Calculations on a neutral Ti-on-Hf antisite in HfTi4N5 (R-3m) (40-atom cell, from the pure elements) with r2SCAN meta-GGA (remark: doubtful) yield a formation enthalpy of -0.3 eV.

Calculations on a neutral native Cl interstitial in Y2PCl3 (P4/mmm) (24-atom supercell, referenced to the pure elements) with DFT (PBEsol) yield a formation enthalpy of -0.4 eV.

With PET-OMat-S (machine-learned potential), we obtain for neutral Se on the Pt site (next to 3 S and 3 Se) in Pt3S2Se4 (P-3m1) (36-atom supercell, referenced to the pure elements) (remark: doubtful: it includes the strain energy of another functional's geometry) a formation enthalpy of 2.2 eV.

Calculations on a neutral native Ba interstitial in EuGe2-type BaSi2 (54-atom host supercell, Si-rich regime) with PET-OMat-S (machine-learned potential) yield a formation enthalpy of 4.9 eV.

With PBE+D3, we obtain for neutral Bi on the Ga site in BiGaO3 (R3c) (30-atom supercell, referenced to the pure elements) (remark: doubtful: it includes the strain energy of another functional's geometry) a formation enthalpy of 3.4 eV.

Calculations on a neutral Zr vacancy (next to 6 C) in Zr2CN (P-3m1) (36-atom cell, from the pure elements) with DFT-LDA (remark: doubtful: it includes the strain energy of another functional's geometry) yield a formation enthalpy of 9.3 eV.

With DFT-LDA, we obtain for a neutral C-site vacancy (site 2 of 3) in Si2CGe (Pm) (24-atom supercell, referenced to the pure elements) (remark: doubtful: it includes the strain energy of another functional's geometry) a formation enthalpy of 0.2 eV.

With DFT (PBEsol), we obtain for a neutral In-on-As antisite (next to 1 Ga and 3 In) in InGa2As2Sb (P3m1) (24-atom cell, from the pure elements) a formation enthalpy of 1.9 eV.

With PW91, we obtain for neutral P on the N site in In4NP2As (R3m) (32-atom supercell, referenced to the pure elements) (remark: doubtful: it includes the strain energy of another functional's geometry) a formation enthalpy of -1.2 eV.

Calculations on a neutral H interstitial in In5PAs4 (Cm) (30-atom cell, from the pure elements) with DFT (PBEsol) (remark: doubtful) yield a formation enthalpy of 1.0 eV.

With DFT (PBE), we obtain for neutral Al on the Cl site in AlCl3 (R-3c) (32-atom host supercell, Cl-rich regime) a formation enthalpy of 8.9 eV.

With r2SCAN meta-GGA, we obtain for a neutral Cu interstitial in SnSi4C5 (P3m1) (30-atom supercell, referenced to the pure elements) (remark: doubtful: it includes the strain energy of another functional's geometry) a formation enthalpy of 4.9 eV.